Simulation summary

| Compound | Symmetry | Case | Functional | Remark | ⁷⁵As isotropic hyperfine coupling constant a_iso [MHz] | Axial hyperfine interaction parameter b for ⁷⁵As (where A∥ = a + 2b) [MHz] |
|---|---|---|---|---|---|---|
| zinc-blende GaAs | F-43m | Ga on As's site next to Ga on As's site, charge 0, spin 1, about Cs symmetry, nucleus: As with 4 Ga at 2.45 to 2.48 Å, 3.92 Å from the atom with the most spin, mean of 2 alike | r²SCAN on HSE06 geometries | the ground state is unsure; the isotropic part lacks core polarization; in a test radical the isotropic part was over 25% off the all-electron value | 22.0 | 7.32 |